{"compound": "BPSG with an atomic ratio B:P:Si = 3:2:14 (modeled as Si₂₈B₆P₄O₇₅)", "system": "one N2 molecule, at one cell's lowest site, centred 2.88 Å from the nearest atom of the undisturbed glass, closest contact N to O 2.84 Å", "method": "r2SCAN+rVV10", "remark": "not checked against measurements; the glass is a bond-switching model", "solution energy E_sol (gas-phase reference, negative = bound) [eV]": -0.25, "ZPE correction to the solution energy [eV]": 0.03}
{"compound": "extra copper atom in organosilicate glass (SiCOH) with one methyl group per three Si", "system": "charge -1, Fermi level at mid-gap, mean over cells' lowest sites", "method": "DD-PBE0 on r2SCAN geometries", "remark": "not checked against measurements; the glass is a bond-switching model", "solution energy relative to a free copper atom [eV]": 2.03}
{"compound": "cubic cobalt disilicide", "space_group": "Fm-3m, no. 225", "system": "Tiᵢ center", "method": "RPBE on r2SCAN geometries", "remark": "not checked against measurements", "impurity formation energy of Ti with μ_Ti = E_bulk(Ti) [eV]": -1.05}
{"compound": "tetragonal TiAlN₂", "space_group": "I4₁/amd, no. 141", "system": "Li_Ti center, an ordered alloy", "method": "RPBE on r2SCAN geometries", "remark": "not checked against measurements", "Li impurity formation energy, referenced to bulk Li and bulk Ti [eV]": 0.75}
{"compound": "hexagonal tantalum mononitride", "space_group": "P-6m2, no. 187", "system": "Hᵢ center, most stable site, H next to 3 Ta and 6 N, H taken from H2 gas", "method": "RPBE on rescaled r2SCAN geometries", "remark": "not checked against measurements", "solution energy without ZPE correction [eV]": 1.07, "ZPE-corrected solution energy (ZPE from r2SCAN) [eV]": 1.25}
{"compound": "tetragonal molybdenum disilicide", "space_group": "I4/mmm, no. 139", "system": "Pt_Si center", "method": "RPBE on r2SCAN geometries", "remark": "not checked against measurements; may not be converged with the cell's size", "Pt impurity formation energy, referenced to bulk Pt and bulk Si [eV]": 2.05}
{"compound": "orthorhombic titanium disilicide", "space_group": "Fddd, no. 70", "system": "Li_Ti center", "method": "optB86b-vdW on r2SCAN geometries", "remark": "not checked against measurements", "Li impurity formation energy, referenced to bulk Li and bulk Ti [eV]": 2.63}
{"compound": "an extra Zr atom in amorphous Ti37Al27C36", "system": "relaxed from the largest voids, mean over sites", "method": "DFT (r2SCAN)", "remark": "not checked against measurements; a learned potential made the glass; the glass settled further at some sites", "solution energy with bulk zirconium as the reference state [eV]": -0.88}